First-principles data

- orthorhombic Mo<sub>3</sub>Ta<sub>2</sub>Mg<sub>2</sub>N<sub>8</sub> in Cmc2<sub>1</sub>, No. 36, (1 1 0) face: DFT-PBEsol work function 3.62 eV
- orthorhombic AlMgGdO<sub>4</sub> in Pnma, No. 62: DFT (r2SCAN) density 6.22 g cm⁻³, cohesive energy 6.20 eV/atom
- HfZnAsN in R-3m: DFT (r2SCAN) modulus of rigidity 57 GPa, elastic modulus (E) 149 GPa
- cubic OsMoTa<sub>2</sub> in Fm-3m, No. 225: DFT (r2SCAN) bulk elastic modulus 280 GPa
- siliceous ferrierite (silica) in Immm, No. 71: DFT (r2SCAN) density 1.77 g cm⁻³, formation energy with respect to competing phases 19 meV per atom, cohesive energy 6.45 eV/atom [observed: SiO2 (hexagonal): density 2650 kg/m³, or 2.65 g/cm³ (298 K); SiO2 (phase not stated): cohesive energy 424 kcal/mol]
- Cs2Ba2HfNb2O10 in Fmm2: DFT (r2SCAN) fraction of the Wulff shape covered by the predominant {hkl} family 81 %, flatness of the equilibrium crystal shape 7.81
- MgZn2BeS4 in Pc: DFT (r2SCAN) bulk elastic modulus 77 GPa
- tetragonal Pt<sub>8</sub>Ge in I4/mmm, No. 139: DFT (r2SCAN) volume per atom 15.2 Å³ per atom